{"compound": "cubic BaSrTi2O6", "space_group": "No. 225", "system": "(001) in-plane biaxial strain of +4.5%", "method": "PBE0", "calculated band gap [eV]": 3.68, "expt.": "Ba0.5Sr0.5TiO3 (alloy, Pm-3m): optical gap 3.96 eV (film)"}
{"compound": "monoclinic Sn3Ge5Se7Te", "space_group": "No. 6", "method": "DFT (LDA)", "bulk modulus [GPa]": 37}